r2SCAN+rVV10 gives a loss peak (mostly the O-H stretch of weakly hydrogen-bonded OH bonded to Si) in the infrared difference spectrum (after less before, reacting groups only, field normal to the surface, 20 cm-1 line width) of the step O-MoCl4* + SiH4 → O-MoHCl3* + SiH3Cl (earlier: MoCl5 binds at O-H and loses Cl as HCl) on α-cristobalite SiO2(101) with 4.9 single silanols per nm² (1.6 nm² cell) (remark: such values missed their lab check in r2SCAN+rVV10; noisy force constants; the product may have lower forms) a harmonic normal-mode frequency of 3677 cm^-1.